First-principles data

Calculations on orthorhombic Nb<sub>2</sub>Pt<sub>3</sub> [Immm, #71] with rev-vdW-DF2 (remark: doubtful: it includes the strain energy of another functional's geometry) yield an enthalpy of formation of -0.7 eV/atom.